First-principles data

r2SCAN meta-GGA run on ordered Cs₀.₅Rb₀.₅H [P4/mmm, #123] finished: directional harmonic mean hole mass ⟨1/mh*⟩⁻¹ = 0.782 m_e, CsH–RbH mixing energy (Fm3̄m endmembers as reference) = 12.98 meV per atom
DFT (PBEsol) run on lead metaantimonate [P3̄1m, #162], (0001) biaxial strain, ε = +2% finished: directional harmonic mean hole mass ⟨1/mh*⟩⁻¹ = 0.698 m_e, E_strained − E_unstrained = 9.382 meV per atom, average in-plane stress (tensile positive) = 5.217 GPa
PBE+D3 run on zinc-blende ZnS [F4̄3m, #216], +1% axial strain in the [110] direction finished: directional harmonic mean hole mass ⟨1/mh*⟩⁻¹ = 0.381 m_e, E_strained − E_unstrained = 0.426 meV per atom, longitudinal stress in uniaxial tension (+) or compression (−) = 0.780 GPa [measured: unstrained ZnS (zincblende, F-43m): hole mass = 0.59 m_e (300 K)]
DFT-LDA run on greenockite (cadmium sulfide), pressure: 3 GPa finished: directional harmonic mean hole mass ⟨1/mh*⟩⁻¹ = 0.305 m_e [measured: CdS (P63mc) at ambient pressure: hole mass = 0.8 m_e (density-of-states)]
GFN1-xTB (tight binding) run on B3N2P [I-4m2] (remark: doubtful) finished: directional harmonic mean hole mass ⟨1/mh*⟩⁻¹ = 0.466 m_e
DFT (PBEsol) run on ordered Cs₀.₇₅K₀.₂₅F [Pm3̄m, #221] (remark: doubtful) finished: directional harmonic mean hole mass ⟨1/mh*⟩⁻¹ = 1.660 m_e
DFT (PBEsol) run on AlB₂P₂As [I4̄m2, #119] finished: directional harmonic mean hole mass ⟨1/mh*⟩⁻¹ = 0.279 m_e, polycrystalline shear modulus in the Voigt-Reuss-Hill approximation = 88.40 GPa, polycrystalline Young's modulus (Hill) = 214.2 GPa, second-order elastic constant C11 = 254.2 GPa, second-order elastic constant C12 = 31.65 GPa
GLLB-SC run on cesium silver antimony chloride double perovskite finished: directional harmonic mean hole mass ⟨1/mh*⟩⁻¹ = 0.456 m_e
DFT (PBEsol) run on ordered Hg₀.₅Zn₀.₅S [P3m1, #156] finished: directional harmonic mean hole mass ⟨1/mh*⟩⁻¹ = 0.171 m_e, polycrystalline shear modulus in the Voigt-Reuss-Hill approximation = 22.32 GPa, polycrystalline Young's modulus (Hill) = 60.21 GPa, second-order elastic constant C11 = 91.07 GPa, second-order elastic constant C12 = 50.78 GPa
DFT (PBEsol) run on TiNiGe half-Heusler finished: directional harmonic mean hole mass ⟨1/mh*⟩⁻¹ = 0.878 m_e, polycrystalline shear modulus in the Voigt-Reuss-Hill approximation = 90.40 GPa, polycrystalline Young's modulus (Hill) = 228.2 GPa, second-order elastic constant C11 = 263.9 GPa, second-order elastic constant C12 = 108.2 GPa
DFT (PBEsol) run on rock-salt SrS [Fm-3m], -1.5% biaxial strain in the (001) plane finished: directional harmonic mean hole mass ⟨1/mh*⟩⁻¹ = 0.492 m_e, polycrystalline shear modulus in the Voigt-Reuss-Hill approximation = 36.35 GPa, polycrystalline Young's modulus (Hill) = 90.57 GPa, E_strained − E_unstrained = 5.495 meV per atom, average in-plane stress (tensile positive) = -2.255 GPa
LAK run on aluminum nitride, (0001) biaxial strain, ε = +1% finished: directional harmonic mean hole mass ⟨1/mh*⟩⁻¹ = 0.698 m_e, E_strained − E_unstrained = 2.962 meV per atom, average in-plane stress (tensile positive) = 4.822 GPa
rSCAN run on rock-salt lithium chloride [Fm3̄m, #225] finished: directional harmonic mean hole mass ⟨1/mh*⟩⁻¹ = 1.155 m_e
PBE+U run on layered rock-salt sodium indate, in the CuInO₂ lattice (remark: doubtful) finished: directional harmonic mean hole mass ⟨1/mh*⟩⁻¹ = 3.123 m_e
WC run on zinc-blende CdTe [F-43m], -2.4% biaxial strain in the (001) plane finished: directional harmonic mean hole mass ⟨1/mh*⟩⁻¹ = 0.128 m_e [measured: unstrained CdTe (zincblende, F-43m): hole mass = 0.66 m_e]
DFT (PBE) run on antifluorite potassium selenide [Fm3̄m, #225] (remark: doubtful) finished: directional harmonic mean hole mass ⟨1/mh*⟩⁻¹ = 8.723 m_e
DFT (PBE) run on B1 lead selenide, +1.2% axial strain in the [001] direction finished: directional harmonic mean hole mass ⟨1/mh*⟩⁻¹ = 0.128 m_e, E_strained − E_unstrained = 1.356 meV per atom, longitudinal stress in uniaxial tension (+) or compression (−) = 1.254 GPa [measured: unstrained PbSe (Fm-3m): hole mass = 0.34 m_e (weighted average)]
r2SCAN meta-GGA run on ordered ZnS₀.₅Te₀.₅ [P3m1, #156] finished: directional harmonic mean hole mass ⟨1/mh*⟩⁻¹ = 0.300 m_e
DFT (PBE) run on zinc-blende boron arsenide, (001) biaxial strain, ε = +1% finished: directional harmonic mean hole mass ⟨1/mh*⟩⁻¹ = 0.224 m_e, E_strained − E_unstrained = 2.279 meV per atom, average in-plane stress (tensile positive) = 2.903 GPa
DFT (PBEsol) run on 3R-copper indium oxide (remark: doubtful) finished: directional harmonic mean hole mass ⟨1/mh*⟩⁻¹ = 3.357 m_e
GLLB-SC run on MgZn2O3 [I-4m2], +4.5% uniaxial strain along [001] finished: directional harmonic mean hole mass ⟨1/mh*⟩⁻¹ = 0.878 m_e
DFT (PBEsol) run on NaCl-type barium sulfide, (001) biaxial strain, ε = -1% finished: directional harmonic mean hole mass ⟨1/mh*⟩⁻¹ = 0.540 m_e, polycrystalline shear modulus in the Voigt-Reuss-Hill approximation = 26.72 GPa, polycrystalline Young's modulus (Hill) = 68.08 GPa, E_strained − E_unstrained = 2.580 meV per atom, average in-plane stress (tensile positive) = -1.247 GPa
mBJ run on Sr₂ZnN₂ [I4/mmm, #139] (remark: doubtful) finished: directional harmonic mean hole mass ⟨1/mh*⟩⁻¹ = 0.939 m_e
DFT (PBEsol) run on rhombohedral barium titanate, -3% axial strain in the [0001] direction finished: directional harmonic mean hole mass ⟨1/mh*⟩⁻¹ = 1.180 m_e, E_strained − E_unstrained = 9.798 meV per atom, longitudinal stress in uniaxial tension (+) or compression (−) = -8.247 GPa